DFT results

compound, symmetry, case, theory, e²qQ/h for ⁶⁹Ga [MHz], net spin within the atom's Voronoi cell [electrons]
wurtzite GaN, P63mc, "Sr on Ga's site, charge 0, spin 1/2, about Cs symmetry, nucleus: Ga with 4 N at 1.94 to 2.00 Å, 4.94 Å from the atom with the most spin", PBEsol on HSE06 geometries, 9.11, 0.000